DFT results

With r2SCAN meta-GGA, we obtain for YRuIn2 [Cmcm] a V/N of 21.8 A^3/atom. With r2SCAN+rVV10, we obtain for Ba2Mg7 [R-3m] a V/N of 30.6 A^3/atom.